Calculated properties

According to DFT-r2SCAN, Cu₅Ag [No. 47] has a mean Bader charge (Cu) of 0.02 e and a mean Bader charge (Ag) of -0.12 e.

At the DFT-r2SCAN level, CrNi₂Ir [No. 119] shows a mean Bader charge (Cr) of 0.98 e, a mean Bader charge (Ni) of -0.05 e and a mean Bader charge (Ir) of -0.89 e.

At the r2SCAN+rVV10 level, K₅OBr₂Cl [No. 71] shows a mean Bader charge (K) of 0.81 e, a mean Bader charge (O) of -1.51 e, a mean Bader charge (Br) of -0.84 e and a mean Bader charge (Cl) of -0.88 e.

At the DFT-r2SCAN level, MgRuGe₄ [No. 140] shows a mean Bader charge (Mg) of 1.61 e, a mean Bader charge (Ru) of -0.82 e and a mean Bader charge (Ge) of -0.20 e.

According to r2SCAN+rVV10, In2Te3 [C2/m] has a mean Bader charge (In) of 0.83 e and a mean Bader charge (Te) of -0.55 e.

According to DFT-r2SCAN, Li₄BiCuO₆ [No. 5] has a mean Bader charge (Li) of 0.90 e, a mean Bader charge (Bi) of 2.55 e, a mean Bader charge (Cu) of 1.40 e and a mean Bader charge (O) of -1.26 e.

At the DFT-r2SCAN level, GdOs2Al2B [P4/mmm] shows a mean Bader charge (Gd) of 1.61 e, a mean Bader charge (Os) of -1.81 e, a mean Bader charge (Al) of 1.20 e and a mean Bader charge (B) of -0.39 e.

According to DFT-r2SCAN, Sr₃IrC₄ [No. 12] has a mean Bader charge (Sr) of 1.44 e, a mean Bader charge (Ir) of -0.74 e and a mean Bader charge (C) of -0.89 e.

According to r2SCAN+rVV10, Fr₂CrVS₄ [No. 70] has a mean Bader charge (Fr) of 0.84 e, a mean Bader charge (Cr) of 1.19 e, a mean Bader charge (V) of 1.48 e and a mean Bader charge (S) of -1.09 e.

At the DFT-r2SCAN level, CrMnB [No. 12] shows a mean Bader charge (Cr) of 0.62 e, a mean Bader charge (Mn) of 0.35 e and a mean Bader charge (B) of -0.98 e.

According to r2SCAN+rVV10, Tc2O3Br4 [C2/m] has a mean Bader charge (Tc) of 2.00 e, a mean Bader charge (O) of -0.89 e and a mean Bader charge (Br) of -0.33 e.

At the DFT-r2SCAN level, Sc₃WC₃ [No. 63] shows a mean Bader charge (Sc) of 1.72 e, a mean Bader charge (W) of 0.67 e and a mean Bader charge (C) of -1.95 e.

At the DFT-r2SCAN level, LiPd₂Al₄ [No. 166] shows a mean Bader charge (Li) of 0.84 e, a mean Bader charge (Pd) of -3.47 e and a mean Bader charge (Al) of 1.53 e.

At the r2SCAN+U level, NiAl₂GeO₆ [No. 146] shows a mean Bader charge (Ni) of 1.33 e, a mean Bader charge (Al) of 2.59 e, a mean Bader charge (Ge) of 2.52 e and a mean Bader charge (O) of -1.51 e.

According to r2SCAN+rVV10, Tl4OIBr [P21/m] has a mean Bader charge (Tl) of 0.61 e, a mean Bader charge (O) of -1.17 e, a mean Bader charge (I) of -0.59 e and a mean Bader charge (Br) of -0.68 e.

According to DFT-r2SCAN, Nb12PtSn3 [Pmmm] has a mean Bader charge (Nb) of 0.41 e, a mean Bader charge (Pt) of -2.01 e and a mean Bader charge (Sn) of -0.99 e.